[DFT (r2SCAN)] (112) La2Pd3AuSn4 surface [P-4m2], outermost layer PdSn, subsurface La2PdAuSn2: work function Φ = 4.01 eV
[r2SCAN+rVV10] (110) Ba3LaTe4 surface [Cmmm], outermost layer half a layer of Ba, subsurface 2 Te: work function Φ = 2.29 eV
[DFT (r2SCAN)] (010) In7Ga3 surface [P-1], outermost layer Ga, subsurface In: work function Φ = 4.16 eV
[DFT (r2SCAN)] (011) NiSbTe surface [Pmn21], outermost layer Sb, subsurface 2 Ni: work function Φ = 4.61 eV
[DFT (r2SCAN)] (10-12) Sr2PtCuP2 surface [P-6m2], outermost layer CuP, subsurface 2 Sr: work function Φ = 3.11 eV
[DFT (r2SCAN)] MnFe6Ga [P-6m2], (10-11) surface, ending in half a plane of Fe over 2 Fe and FeGa: work function Φ = 4.13 eV
[DFT (r2SCAN)] (110) TmNi4In surface [F-43m], outermost layer half a layer of Ni, subsurface TmNi2In: work function Φ = 4.08 eV
[DFT (r2SCAN)] Gd2Ni2In [Cmmm], (001) surface, ending in Ni2In over 2 Gd: work function Φ = 4.32 eV
[DFT (r2SCAN)] (100) Y4PdPt3 surface [Pm], outermost layer Y, subsurface Pd: work function Φ = 3.15 eV
[DFT (r2SCAN)] (111) YScAl4 surface [F-43m], outermost layer Y, subsurface Al: work function Φ = 3.07 eV
[DFT (r2SCAN)] (102) TlCu6S4 surface [I4/mmm], outermost layer half a layer of Cu, subsurface S: work function Φ = 4.85 eV
[DFT (r2SCAN)] Y5Ir3 [P4/ncc], (001) surface, ending in Ir over 2 Y, 4 Y and 4 Ir: work function Φ = 2.95 eV
[DFT (r2SCAN)] (011) CaCu2Al5 surface [Immm], outermost layer Al, subsurface Cu: work function Φ = 4.49 eV
[DFT (r2SCAN)] (001) W3Si4 surface [I4/mmm], outermost layer Si, subsurface W: work function Φ = 4.52 eV
[DFT (r2SCAN)] (010) Sc4C5 surface [Pbam], outermost layer C, subsurface Sc, C and C: work function Φ = 3.78 eV
[DFT (r2SCAN)] (110) TiNb4In surface [Cmmm], outermost layer Nb, subsurface Nb and Ti: work function Φ = 3.89 eV
[DFT (r2SCAN)] (001) VAu2 surface [Immm], outermost layer Au, subsurface V: work function Φ = 4.82 eV
[DFT (r2SCAN)] Bi3PtO7 [C2221], (001) surface, ending in 2 O over BiPt: work function Φ = 5.29 eV
[DFT (r2SCAN)] (100) TbIrSi surface [Pnma], outermost layer half a layer of Tb, subsurface Ir, Si, Si, Ir, 2 Tb and Ir: work function Φ = 2.42 eV
[DFT (r2SCAN)] (10-14) NdZnSn surface [P63/mmc], outermost layer Zn, subsurface Sn: work function Φ = 3.76 eV
[DFT (r2SCAN)] (110) RhPt4 surface [I4/m], outermost layer Pt, subsurface Pt, Pt and Pt: work function Φ = 5.27 eV
[DFT (r2SCAN)] (011) orthorhombic TmBCO surface, outermost layer half a layer of Ba, subsurface O: work function Φ = 4.04 eV
[DFT (r2SCAN)] (10-11) CaAu3Al7 surface [R-3c], outermost layer Al, subsurface Al and AuAl: work function Φ = 4.36 eV
[DFT (r2SCAN)] (010) TiW4B6 surface [Cmmm], outermost layer B, subsurface W, W, B and B: work function Φ = 4.50 eV
[DFT (r2SCAN)] (01-12) SrCa3Mg8 surface [R3m], outermost layer SrCa, subsurface 2 Mg: work function Φ = 2.91 eV
[DFT (r2SCAN)] (101) T2-V5SiB2 surface, outermost layer B, subsurface V and V: work function Φ = 4.38 eV
[r2SCAN+rVV10] ZnMn2Te4 [Fd-3m], (111) surface, ending in Zn over 3 Te: work function Φ = 5.24 eV
[DFT (r2SCAN)] (10-11) BaPtTaO6 surface [P312], outermost layer 2 O, subsurface Pt: work function Φ = 5.77 eV
[r2SCAN+rVV10] (100) La3Si3Cl2 surface [C2/m], outermost layer Cl, subsurface Cl: work function Φ = 3.87 eV
[DFT (r2SCAN)] Tm2Mo3Si4 [P21/c], (100) surface, ending in Si over Tm: work function Φ = 4.29 eV
[DFT (r2SCAN)] (11-21) hexagonal diplatinum silicide surface, outermost layer Si, subsurface Pt: work function Φ = 5.29 eV [observed: Pt2Si (I4/mmm): work function 5.6 eV]
[DFT (r2SCAN)] SrMg2Ir [Cmcm], (010) surface, ending in Sr over 2 Mg: work function Φ = 2.40 eV